Calculated properties

Formula, Space group, Case, Method, Remark, Result
an extra Nb atom in amorphous Cu50Zr50, -, "relaxed from the largest voids, mean over sites", RPBE on r²SCAN geometries, the same calculation in r2SCAN missed its lab check; a learned potential made the glass; other atoms move most in some hops; single hops understate the barrier to diffusion, E_m of the easiest single hop 0.69 eV
amorphous In-Zn-O with In:Zn = 1:3, -, "Zn atom (bonded to 5 O; to 4 O without the defect; 3.95 Å from the defect) at an O vacancy holding one H (charge +1; as H on metal; the missing O was bonded to 1 In and 3 Zn; nearest metals In at 1.8 Å, Zn at 2.1 Å, Zn at 2.2 Å, Zn at 2.2 Å and In at 3.3 Å)", DFT-r2SCAN, "not checked against measurements; a learned potential made the glass; without the cell's charged background, about 0.2 eV higher per unit of positive charge; with the core hole its sign may differ", "initial-state Zn 1s binding energy relative to the average for zinc in the defect-free film -0.34 eV; Zn 1s BE shift (initial state only, same atom, defective minus pristine) -0.16 eV"
gaseous AlF3(thf), -, name: trifluoro(tetrahydrofuran)aluminium, G0W0@ωB97X-D3(BJ)//ωB97X-D3(BJ), not checked against measurements, "BE of occupied level 2 (levels counted from the highest, degeneracies grouped) 13.5 eV; BE of occupied level 3 (levels counted from the highest, degeneracies grouped) 13.7 eV; BE of occupied level 4 (levels counted from the highest, degeneracies grouped) 14.1 eV; BE of occupied level 5 (levels counted from the highest, degeneracies grouped) 14.1 eV; BE of occupied level 6 (levels counted from the highest, degeneracies grouped) 14.2 eV; BE of occupied level 7 (levels counted from the highest, degeneracies grouped) 14.5 eV"
α-cristobalite SiO2(101) with 4.9 single silanols per nm², -, "reaction O-WF5* + MeNH2 → O-WF4(NHMe)* + HF (co-reactant's ligand exchange; following O-H* + WF6 → O-WF5* + HF; the grafted W is bonded to one O of the surface), 1.63 nm² cell", HSE06-D3(BJ)//r²SCAN+rVV10, r2SCAN+rVV10 missed its lab check on barriers; a higher saddle may lie on the way, "activation energy from the adsorbed state 0.89 eV; ΔE_TS (vs. separated reactants) -0.05 eV; reverse activation energy from an intermediate 0.83 eV; overall E_a (max. rise from any state to a later state, incl. desorption) 0.89 eV"
amorphous phase of In-Ga-Zn-O with 2:1:2 cation stoichiometry, -, "O atom (bonded to 2 In and 1 Zn; 3.13 Å from the defect) at an O vacancy (charge 0; the missing O was bonded to 1 In, 1 Ga and 1 Zn; nearest metals Ga at 1.7 Å, Zn at 1.8 Å, Zn at 2.6 Å, In at 2.9 Å and Ga at 3.7 Å)", HSE06 on r²SCAN geometries, such values missed their lab check; a learned potential made the glass, ¹⁷O NMR quadrupolar coupling parameter C_Q 5.56 MHz
baddeleyite (O2Zr), -, "Pt at the Zr position, spin-polarized, total moment 2 μB at charge state +2 and 1 μB at charge state +1", DD-r²SCAN, the same atoms are lower as another defect, "generalized coordinate change ΔQ, charge states +2/+1 1.71 amu^½ Å; largest atom displacement on changing charge state, +2/+1 0.13 Å"
rhenium cluster (n = 4) on a bare monoclinic-phase HfO2(-111) substrate, -, "lowest-energy structure found, unreacted with the surface", rev-vdW-DF2, the same calculation in r2SCAN+rVV10 missed its lab check; rests on an intact structure that is metastable against reacting with the surface, "energy per atom to break the cluster up completely into isolated adatoms on the surface 2.83 eV; reaction energy for cluster(N) → cluster(N−1) + isolated adatom, all adsorbed 4.07 eV; energy per metal atom referenced to the bulk phase of the metal 3.07 eV; cluster binding energy per atom with respect to atoms in vacuum (> 0 if bound) 5.01 eV; energy to split into supported clusters of 2 and 2 atoms 4.85 eV"
HCl-loaded (6.1 per nm²) GaN(10-10) with one OH bound to each top Ga and one H bound to each top N, -, 0.99 nm² supercell, r²SCAN+rVV10, "a rebuilt layer, which a real surface needn't reach; from a provisional projection", "⟨ICOHP⟩ of Cl–Ga bonds, added Cl bound to 1 Ga -6.69 eV; ⟨ICOBI⟩(Cl–Ga), added Cl, CN_Ga = 1 0.84"
"S-adsorbed Si(100) (θ = 6.8 S/nm², clean starting surface: p(2×2), buckled dimers)", -, 1.18 nm² supercell, r²SCAN+rVV10, "a rebuilt layer, which a real surface needn't reach", "initial-state mean Bader charge of the surface silicon atoms that go on to bond 2 added S -0.01 e; mean Bader charge of surface Si bonded to 2 added S, after modification 1.24 e; ⟨d(Si–Si)⟩ of the intact back bonds before modification for surface Si bonded to 2 of the added S atoms 2.350 Å; post-modification average Si–Si back-bond distance (unbroken bonds) at surface Si sites with 2 added S 2.377 Å"
Ti substituting for Al at the coincidence interface of NiAl(110) with Si-terminated 3C-SiC(111), -, "substituting on the most compressed Al site, one solute atom per 1.16 nm², matched at 10:14 surface cells, rotated by 10.9°, SiC strained by 1.4% and -0.6%", DFT-r2SCAN, "not checked against measurements; an idealized interface, with no sites tried inside the SiC", E_seg relative to a substitutional site in bulk NiAl (negative if bound) -0.14 eV
amorphous In-Ga-Zn oxide (In:Ga:Zn = 1:3:6), -, "O atom (bonded to 4 Zn; 2.98 Å from the defect) at an O vacancy (charge +2; the missing O was bonded to 2 Ga and 2 Zn; nearest metals Zn at 2.1 Å, Ga at 2.5 Å, Zn at 2.5 Å, Ga at 3.3 Å and Ga at 3.3 Å)", LAK on r²SCAN geometries, such values missed their lab check; a learned potential made the glass; includes a lasting rearrangement of the glass, ¹⁷O NMR quadrupolar coupling parameter C_Q -2.40 MHz
corundum (Al2O3), -, "Y–F defect pair (Y_Al–F_O), charge 0, spin 1/2, about C1 symmetry, nucleus: F with 2 Al at 1.72 to 1.86 Å and 1 Y at 2.12 Å, part of the defect, 2.12 Å from the atom with the most spin", DFT-HSE06, this charge is never the stable one; in a test radical the isotropic part was over 25% off the all-electron value, isotropic ¹⁹F hyperfine coupling constant 552 MHz; anisotropic ¹⁹F hyperfine constant b (A∥ = a + 2b) 81.5 MHz
Sn segregant at the N-terminated Mo(110)/TiN(111) coincidence interface, -, "one solute atom per 0.98 nm², with TiN strained 0.2% and -2.7% to fit a 14:13 surface-cell match at 0.8° rotation", DFT-PBEsol, "the same calculation in r2SCAN missed its lab check; an idealized interface, with no sites tried inside the TiN; the fracture surfaces are metastable", "effect of solute on work of separation, per solute atom, Rice-Wang (positive = cohesion-enhancing, negative = embrittling), Mo-side fracture surface carrying the solute -2.39 eV"
Nb, Im-3m, "freestanding 1.17 nm thick membrane with (110) surface orientation, made, 5 atomic layers thick, top surface covered by an ordered nitrogen overlayer at 6.4 atoms nm⁻², T = 300 K, current ∥ [1-1-1]", DFT-r2SCAN, "not checked against measurements; magnetic here, unlike the bulk, perhaps spuriously; functionals differ widely on its moments", ballistic conductance normalised to width 14.4 G₀/nm; G_ballistic/A 0.953 ×10¹⁵ S/m²; ratio of ballistic conductance per cross-sectional area to that of the bulk 0.515; fraction of bulk conductivity at the same constant scattering time 0.340; majority-spin fraction of the ballistic conductance 52 %; ballistic conductance normalized to the clean-film value in the same crystallographic direction 0.700
GeSe glass, -, "reaction Ge-Ge + NH3 → Ge-NH2 + H-Ge of one molecule with one Ge-Ge bond, at the saddle point for a chosen 2.64 Å Ge–Ge bond whose attacked Ge is bonded to 2 Se and 1 Ge and whose leaving Ge is bonded to 2 Se and 2 Ge at 109°, 111° and 131° to it", r²SCAN+rVV10, a learned potential made the glass; other bonds change too, q_Bader(attacked Ge) 0.96 e; q_Bader(leaving Ge) 0.60 e; Bader effective charge of the N atom originating from the molecule -1.31 e; AIM charge on the hydrogen atom being transferred 0.02 e
rutile O2Sn, P42/mnm, "P at the O position, spin-polarized, total moment 1 μB at charge state +4 and 0 μB at charge state +3", DFT-HSE06, it has rearranged away from the named sites; one charge is never the lowest (negative U); the same atoms are lower as another defect; an unsure charge correction; such energies were too low in their lab check, vertical photoionization energy for electron emission from charge state +3 0.96 eV; vertical photoluminescence energy for hole capture at charge +3 1.90 eV
bare wurtzite ZnO(10-10), -, "etch step *ZnF + HF(g) → *ZnF-F + H (on 1 O), where F is shared with Zn (HF splitting its H-F bond; once the site has reacted with 1 HF), 1.34 nm² cell", r²SCAN+rVV10, -, outward supercell dipole with surface-bound products minus that of the starting surface -0.09 e Å
"Ru(0001)-p(2×2)-O (θ = 1/4, hcp sites)", -, "C atom (bonded to O and 2 C; one of 2 alike) of intact adsorbed 2,2,6,6-tetramethyl-3,5-heptanedione (enol), 0.57 nm⁻² coverage", r²SCAN ΔSCF on r²SCAN+rVV10 geometries, "its lab check passed, but had no case like this", BE(C 1s) relative to the Fermi edge with single-line experimental calibration 285.66 eV
TiN(111) with 1 ML NH on the next N sites and adsorbed NbCl5, -, "intact molecule, surface coverage 1.08 nm^-2", r²SCAN+rVV10, an idealized termination, surface deformation energy 0.09 eV; molecular deformation energy on adsorption 0.30 eV; ΔE_int of the deformed adsorbate and slab -2.11 eV; dispersion component of the adsorption energy from the nonlocal correlation functional -0.48 eV; zero-point vibrational energy difference upon adsorption 0.00 eV; highest harmonic wavenumber of the adsorbate 447 cm⁻¹
Nb2O5 glass, -, "reaction Nb-O + HF → Nb-F + H-O of one molecule with one Nb-O bond, one bond chosen for product stability, 1.88 Å long, coordination 5 O at the attacked Nb and 2 Nb at the leaving O, angle at that O 99°", r²SCAN on r²SCAN+rVV10 geometries, the same calculation in r2SCAN+rVV10 missed its lab check on reaction energies; a learned potential made the glass; other bonds change too; the search is unsure in glasses with a metal; the molecule splits at another bond first; the attacked bond doesn't fully break, "reaction energy ΔE referenced to the isolated molecule and the bare glass, negative if favorable -1.50 eV"
Al2O3/Al0.25Ga0.75N(0001) stack, -, N atom (bonded to 3 Al at 1.81 to 1.82 Å; 0.0 Å from the defect's centre; 1.3 Å into the Al0.25Ga0.75N from the interface at the N face (000-1) of Al0.25Ga0.75N) at an N dangling bond (backed by three Al) (charge -1; 1.3 Å into the Al0.25Ga0.75N from the interface at the N face (000-1) of Al0.25Ga0.75N) in a stack, HSE06 ΔSCF, atoms' shifts narrowly missed their lab check; one small model of the interface; the glass has partly ordered, N 1s binding energy shift with respect to the same atom without the defect -2.88 eV
CHC(O)CHC(CH)O(ads) → CHC(O)CC(CH)O(ads) + H(ads) on the Ir(100) surface, -, -, harmonic transition-state theory on optB88-vdW//rev-vdW-DF2, "the same calculation in rev-vdW-DF2 missed its lab check on barriers; the barrier may be far too high, as the top wasn't joined to the reactant; no saddle, as the path falls straight to the products", "log10 k_f(200 °C) in s⁻¹ 9.5; log10 k_f(300 °C) in s⁻¹ 10.4; log10 k_f(400 °C) in s⁻¹ 11.0; log10 of the reverse rate constant in s⁻¹ at 300 °C, per site at unit coverages 4.3"
gas-phase dissociative electron attachment e⁻ + Hf(SiH3)(NMe2)3 → Hf(SiH3)(NMe2)2 + NMe2⁻, -, -, ωB97M-V//ωB97X-D3(BJ), not checked against measurements, reaction threshold energy from thermochemistry at 0 K 3.96 eV
Sn(NMe2)4 adsorbed on a free monolayer of WS2, -, "intact molecule, surface coverage 0.72 nm^-2", rev-vdW-DF2//r²SCAN+rVV10, not checked against measurements, ΔE_ads (negative means binding) -0.70 eV
amorphous Ga-Zn-O with Ga:Zn = 1:1, -, "Ga atom (bonded to 5 O at 1.86 to 2.08 Å), defect-free quenched configuration #4", r²SCAN with semicore states, such values missed their lab check; a learned potential made the glass, ⁷¹Ga C_Q 7.4 MHz
C2 dissociation (C2* → 2 C*) on the mixed Si/Ti termination of Ti5Si3(0001), -, -, r²SCAN+rVV10//rev-vdW-DF2, "not checked against measurements; run without spin, with rev-vdW-DF2's change with spin added; the program warned about an electronic state; an adsorbed atom has sunk below the surface", ΔE_rxn (species adsorbed separately) -3.77 eV
cyclo-C(C)CHCHCHCH adsorbed on Rh(100), -, -, rev-vdW-DF2, -, shortest C–Rh bond length between adsorbate and surface 2.02 Å; max. C-C bond length (adsorbate) 1.48 Å
interstitial H near the interfaces of the HfO2/SiO2/Si(110) structure, -, "0.1 Å into the Si from interface 1, the upper (110) face of Si against SiO2, bonded to 1 O at charge +1, bonded to 1 Si at charge -1", DFT-HSE06, one site in one model; its depth differs with its charge, "total spin moment in charge state +1 0.00 μ_B; distance from the H atom to its nearest bonded neighbor, O, in the +1 charge state 0.968 Å; net atomic charge on the H atom from IAO population analysis, charge state +1 0.44 e"
beta-Ga2O3, C2/m, "Zn on Ga's site next to interstitial H, charge +1, spin 1/2, on the Ga site with 4 O at a mean 1.84 Å, about C1 symmetry, nucleus: Ga with 6 O at 1.92 to 2.06 Å, 2.04 Å from the atom with the most spin", DFT-HSE06, the isotropic part lacks core polarization, gallium-69 hyperfine parameter along the principal axis of weakest coupling -46.1 MHz; ⁶⁹Ga principal hyperfine coupling constant (second largest in magnitude) -46.4 MHz; gallium-69 hyperfine parameter along the principal axis of strongest coupling -46.8 MHz
bixbyite In2O3, Ia-3, "O–Ti defect pair (O_i–Ti_In), q = -1, point group C1", DFT-r2SCAN, -, O–Ti bond length at the defect 1.787 Å; net integrated spin magnetization 0 μ_B
solution equilibrium [Ti(H3SiO4)(OH)5]^2- + H4SiO4 <=> [TiO(H3SiO4)2(OH)2]^2- + 2 H2O with water as the solvent, -, "ligand, in any protonation state: silicate", ωB97M-V/SMD//B3LYP-D4 with no outer waters, "not checked against measurements, and ωB97M-V/SMD's mean absolute error on binding constants is 9.3 log units", logarithm of the equilibrium constant (log_10 K) at 25 °C 8.6; standard Gibbs free energy of reaction at 25 °C -49.3 kJ/mol
O-deficient orthorhombic Pca2_1 ZrO2 with uncompensated vacancies on 1.56% of the O sites, -, "(001) film, +2% biaxial strain, Zr32O63 supercell, uniform polarization reversal via the tetragonal phase", DFT-r2SCAN, not checked against measurements, energy difference between the reversed and initial states at fixed dopant positions 0.0 meV per formula unit; half the switched polarization along c 43.8 μC/cm²